{"compound": "Th2Ru3Os2B4", "space_group": "Fmmm", "method": "r²SCAN", "energy of formation [eV per atom]": -0.54}
{"compound": "KO3", "space_group": "P21, no. 4", "method": "r²SCAN", "energy of formation [eV per atom]": -0.67, "expt.": "KO3 (I4/mcm): formation enthalpy -260 kJ/mol, or -0.67368 eV/atom (298 K)"}
{"compound": "NaLiPb2F6", "space_group": "P3, no. 143", "method": "r2SCAN+rVV10", "energy of formation [eV per atom]": -2.71}
{"compound": "GdSF", "space_group": "P4/nmm, no. 129", "method": "r²SCAN", "energy of formation [eV per atom]": -3.31}
{"compound": "BOBr", "space_group": "P41", "method": "r²SCAN", "energy of formation [eV per atom]": -1.60}
{"compound": "L10-ordered MnIr", "method": "PBE", "energy of formation [eV per atom]": -0.32}
{"compound": "ZnCo4O5", "space_group": "I-4m2", "method": "r2SCAN+U", "energy of formation [eV per atom]": -1.32}
{"compound": "Ba3Ag2AuBi3", "space_group": "P63/mmc, no. 194", "method": "r²SCAN", "energy of formation [eV per atom]": -0.84}
{"compound": "Na2Ni2O4I", "space_group": "Cm, no. 8", "method": "r²SCAN", "energy of formation [eV per atom]": -1.28}
{"compound": "DyRh2Si", "space_group": "Cmcm, no. 63", "method": "PBE", "energy of formation [eV per atom]": -1.03}
{"compound": "CsAl2I7", "space_group": "I41md, no. 109", "method": "PBE", "energy of formation [eV per atom]": -0.88}
{"compound": "Rb2Sr2Ir2O9", "space_group": "P-3m1, no. 164", "method": "r²SCAN", "energy of formation [eV per atom]": -1.68}
{"compound": "Ce2Si7", "space_group": "Cmmm, no. 65", "method": "r²SCAN", "energy of formation [eV per atom]": -0.30}
{"compound": "Cu3(BO3)2", "space_group": "P-62m, no. 189", "method": "r²SCAN", "energy of formation [eV per atom]": -1.47}
{"compound": "ScHf2Cl7", "space_group": "P312, no. 149", "method": "r2SCAN+rVV10", "energy of formation [eV per atom]": -2.11}
{"compound": "BaBOF3", "space_group": "P41212, no. 92", "method": "r²SCAN", "energy of formation [eV per atom]": -3.56}
{"compound": "CuNiS6", "space_group": "P2/m, no. 10", "method": "r2SCAN+rVV10", "energy of formation [eV per atom]": -0.18}
{"compound": "BaHfN2", "space_group": "P4/nmm, no. 129", "method": "r²SCAN", "energy of formation [eV per atom]": -1.57}
{"compound": "YHfHgGa2", "space_group": "Pmc21", "system": "no spin", "method": "r²SCAN", "energy of formation [eV per atom]": -0.51}
{"compound": "ScReC2", "space_group": "Pnma", "method": "r²SCAN", "energy of formation [eV per atom]": -0.34}
{"compound": "Na3Cu(PO4)2", "space_group": "C2/m, no. 12", "method": "r²SCAN", "energy of formation [eV per atom]": -2.08}
{"compound": "CoPdO4", "space_group": "P2/m", "method": "r²SCAN", "energy of formation [eV per atom]": -0.74}
{"compound": "NbI4", "space_group": "P-1, no. 2", "system": "spin polarisation off", "method": "r2SCAN+rVV10", "energy of formation [eV per atom]": -0.54, "expt.": "NbI4 (Cmc21): formation enthalpy -260 kJ/mol"}
{"compound": "cubic SrMoO3", "space_group": "Pm-3m", "method": "r²SCAN", "energy of formation [eV per atom]": -2.64, "expt.": "formation enthalpy -306 kcal/mol (298 K)"}
{"compound": "Fe2Mo3N6", "space_group": "P-31m, no. 162", "method": "r²SCAN", "energy of formation [eV per atom]": -0.33}
{"compound": "HgZn2Cl6", "space_group": "P1, no. 1", "method": "r2SCAN+rVV10", "energy of formation [eV per atom]": -1.20}
{"compound": "Bi4CuCoO8", "space_group": "P2/c", "method": "r²SCAN", "energy of formation [eV per atom]": -1.19}
{"compound": "As2O3", "space_group": "Pnma", "system": "no spin", "method": "r²SCAN", "energy of formation [eV per atom]": -1.16, "expt.": "As2O3 (phase not stated): formation enthalpy -657 kJ/mol (298 K)"}
{"compound": "MnNbI4Cl2", "space_group": "C2, no. 5", "method": "r2SCAN+U+rVV10", "energy of formation [eV per atom]": -0.94}
{"compound": "SrCoIr", "space_group": "Imma, no. 74", "method": "r²SCAN", "energy of formation [eV per atom]": -0.05}
{"compound": "LiLaRhO4", "space_group": "I4/mcm, no. 140", "method": "r²SCAN", "energy of formation [eV per atom]": -1.97}
{"compound": "TlC4F", "space_group": "P1, no. 1", "method": "r2SCAN+rVV10", "energy of formation [eV per atom]": -0.57}